Computed values

Within GGA-PBEsol, the (11-20) surface of CsZnAs (P-6m2) (10.6 Å film) is found to have a VBM depth below vacuum of 3.4 eV.

Au substituting for Cu in RaCuB2O5 (C2) (1 in 6) was studied in HSE06 (remark: doubtful), where its calculated largest eigenvalue gap in the neighborhood of the Fermi level equals 2.300 eV.

A neutral rhodium-site vacancy (V_Rh) in rhombohedral yttrium rhodium fluoride (YRhF6) (R-3) (32-atom cell) was studied in vdW-DF, where its net spin magnetisation per cell equals 3 Bohr magnetons and its largest single-site spin moment (m_max) equals 0.563 Bohr magnetons.

orthorhombic mercury zinc telluride (Hg3Zn2Te5) (Imm2) was studied in HSE12s, where its calculated energy gap equals 0.8 eV.

BaSr3Sb2O (I4mm) was studied in LDA, where its bulk modulus B equals 45 GPa.

Within GGA-PBEsol, a neutral interstitial hydrogen atom (H_i) in trigonal RuCoCu2Al6 intermetallic (P3m1) (30-atom cell) is found to have an average DOS within approximately ±0.4 eV of the Fermi level of 0.333 states/eV per atom.

Within rVV10, a two-dimensional (2D) nanosheet of rhombohedral zirconium vanadium selenide (Zr2VSe6) (R-3) (1 layer) is found to have a work function Φ of 5.7 eV.

The (100) facet of elemental gallium-III (I4/mmm) (11.2 Å film) was studied in r²SCAN, where its mean nearest-neighbour (NN) spacing equals 2.804 Å, its film thickness (nucleus to nucleus) equals 9.682 Å and its minimum nearest-neighbour distance equals 2.798 Å.

A neutral antimony-site vacancy (V_Sb) (next to 2 Ca, 2 Hf and 6 Sb) in tetragonal calcium hafnium silver antimonide (CaHfAg2Sb4) (P4mm) (32-atom cell) was studied in GGA-PBEsol, where its mean outward displacement of first-shell atoms from the defect site equals -0.057 Å and its maximum displacement of a host atom from its unrelaxed position equals 0.173 Å.

monoclinic iridium platinum palladium silicide (IrPt11Pd8Si10) (C2) was studied in r²SCAN, where its cell length a equals 5.700 Å, its cell parameter along the b axis equals 28.22 Å and its c equals 5.708 Å.

Within LDA, MgSc2Au (P4/mmm) (remark: doubtful: it includes the strain energy of another functional's geometry) is found to have a ΔEf of -0.5 eV per atom.

A neutral interstitial argon atom (Ar_i) in trigonal zirconium manganese sulfide (Zr6MnS2) (P31m) (27-atom cell) was studied in GGA-PBEsol, where its average DOS within approximately ±0.4 eV of the Fermi level equals 0.802 states/eV per atom and its largest single-site spin moment (m_max) equals 0.000 Bohr magnetons.

Within r2SCAN+D3(BJ)+SOC, the (100) surface of LaAg2Si2 (I4/mmm) (8.5 Å film) is found to have a specific surface energy of 1.7 J/m².

A neutral Hf vacancy in ScHf2Ir9 (P4/mmm) (24-atom cell, from the pure elements) was studied in r²SCAN, where its formation energy E_f equals 6.1 eV.

Within GAM, tetragonal Al2AsSb (I-42d) (remark: doubtful) is found to have a static k value of 13.

The (110) facet of cubic TiPdNiGa intermetallic (F-43m) (8.5 Å film) was studied in vdW-DF-cx, where its calculated energy gap equals 0.0 eV.